Calculated properties

optB88-vdW run on AlZnRhIr (space group F-43m) (remark: without LO-TO splitting) finished: maximum zone-center phonon frequency (no LO-TO splitting) = 292 1/cm
PET-OMat-S (machine-learned potential) run on AlZnIr2 (space group P4/mmm) finished: K0 = 211 GPa
DFT-LDA run on TeAsBr (space group P3m1) finished: K0 = 35 GPa
HSE run on Sc4SiGeS2 (space group I-4m2) finished: atomic volume = 19.2 Å^3/atom